Calculated properties

wurtzite aluminium nitride (P6<sub>3</sub>mc), nearest-neighbor Sc<sub>Al</sub>–Hf<sub>Al</sub> pair by PBE0 → E<sub>b</sub> (energy cost of separating the pair) for (Hf<sub>Al</sub>–Sc<sub>Al</sub>)<sup>•</sup> from Hf<sub>Al</sub><sup>•</sup> + Sc<sub>Al</sub><sup>×</sup> 0.01 eV, E<sub>b</sub> (energy cost of separating the pair) for (Hf<sub>Al</sub>–Sc<sub>Al</sub>)<sup>×</sup> from Hf<sub>Al</sub><sup>×</sup> + Sc<sub>Al</sub><sup>×</sup> 0.53 eV, E<sub>b</sub> (energy cost of separating the pair) for (Hf<sub>Al</sub>–Sc<sub>Al</sub>)′ from Hf<sub>Al</sub>′ + Sc<sub>Al</sub><sup>×</sup> 0.78 eV
YVO4 (Cmcm), Zr on Y's site by HSE (remark: further charges may be stable) → (+/0) CTL above the VBM 3.79 eV, donor ionization energy (+/0) 1.09 eV
Nb<sub>3</sub>Au<sub>2</sub> (I4/mmm), (103) face, outermost layer half a layer of Nb, subsurface Nb and Au by r²SCAN → γ<sub>surf</sub> 2.08 J m⁻²
La<sub>3</sub>SbO<sub>3</sub> (C2/m), point defect Zr<sub>La</sub>, site multiplicity 4, Wyckoff letter i, coordinates 0.13, 0, 0.9 by r2SCAN with HSE06 band edges (remark: further charges may be stable) → unpaired-spin count for q = +1 0.00, unpaired-spin count for q = 0 1, unpaired-spin count for q = -3 2
β-Cs<sub>2</sub>I<sub>4</sub>O<sub>11</sub>, point defect V<sub>O</sub>, 4e (0.4, 0.03, 0.61), μ<sub>i</sub> from equilibrium with the host's decomposition phases by r2SCAN with HSE06 band edges (remark: further charges may be stable) → defect formation energy at mid-gap 1.68 eV
Mg(NO3)3 (Cc), (20-1) surface, ending in O over O and N by r²SCAN → electron work function 7.88 eV
Ti5Ga4 (P63/mcm), (10-11) surface, ending in Ga over Ti and Ga by r²SCAN → electron work function 4.20 eV
TiSn3O8 (Immm), Cl on O's site, site 8m at 0.24 0 0.19 by HSE (remark: further charges may be stable) → (+/0) CTL above the VBM 3.18 eV, donor ionization energy (+/0) 0.60 eV
Ba<sub>3</sub>InGaSn<sub>2</sub> (Imm2), (001) face, outermost layer Ba, subsurface Sn and Ga by r²SCAN → electron work function 1.86 eV
alpha-NaFeO2-type SrHfN2 (R-3m), interstitial Hf by DD-RSH-CAM (remark: further charges may be stable) → (4+/3+) CTL above the VBM 1.26 eV, (4+/3+) CTL below the CBM 0.02 eV, (3+/2+) CTL above the VBM 1.27 eV, (3+/2+) CTL below the CBM 0.00 eV, (2+/+) CTL above the VBM 1.27 eV, (2+/+) CTL below the CBM 0.00 eV
K<sub>3</sub>NbSe<sub>4</sub> (Pnma), point defect F<sub>Se</sub>, Wyckoff position 8d at (0.17, 0.57, 0.95), chemical potential limit that minimizes the defect formation energy by r2SCAN+rVV10 with HSE06 band edges (remark: further charges may be stable) → defect formation energy at mid-gap 0.83 eV
Mg<sub>2</sub>FeTeO<sub>6</sub> (P1), (001) face, outermost layer Mg, subsurface 3 O and Te, from the bulk band edges by HSE → electron affinity (EA) 2.54 eV
Ba<sub>2</sub>SrWO<sub>6</sub> (I4/m), (001) face, outermost layer SrWO<sub>4</sub>, subsurface O and, on the other side, outermost layer O, subsurface 2 Ba by r²SCAN → mean surface energy γ 0.87 J m⁻², E − E<sub>VBM</sub> of occupied surface states 0.48 eV, isotropic part of the mean tensile surface stress 0.8 N/m
Y3ScO6 (Cmc21), O vacancy, site 8b at 0.16 0.01 0.27 by r2SCAN with HSE06 band edges → (2+/+) CTL above the VBM 3.46 eV, (2+/+) CTL below the CBM 1.93 eV, (+/0) CTL above the VBM 4.29 eV, donor ionization energy (+/0) 1.10 eV, acceptor ionization energy (0/−) 4.82 eV, (0/−) CTL below the CBM 0.57 eV
CrMoTe<sub>4</sub> (P1) by r2SCAN+rVV10 → shortest Mo–Te bond length 2.61 Å, shortest Cr–Te bond length 2.68 Å
Sc2O3, neutral O vacancy, bixbyite, charge 0 by r²SCAN (remark: this method missed its lab check) → energy of formation taking half the total energy of an isolated O<sub>2</sub> molecule as the reference 6.99 eV